Simulation summary

Q: What does r2SCAN+rVV10 with HSE06 band edges give for a S antisite on the W site in tungstenite (WS2) (P63/mmc, no. 194) (optimal growth conditions for forming the defect)?
A: The formation energy with Fermi level in mid gap is 3.45 eV.

Task: estimate the r2SCAN with HSE06 band edges result for a Te antisite on the Se site in CuAlTeSe (Cc, no. 9) (optimal growth conditions for forming the defect).
Answer: formation energy with Fermi level in mid gap 0.06 eV

Q: What does r2SCAN give for NiHg4(211) (Im-3m, no. 229) (terminated by half a plane of Hg, with NiHg2 beneath)?
A: The surface energy is 0.76 J/m2.

Task: estimate the r2SCAN+rVV10 result for HfZr2Se6 (P-31m).
Answer: calculated layer band gap 0.85 eV, calculated layer least direct gap 1.52 eV and calculated layer band gap with spin-orbit coupling 0.69 eV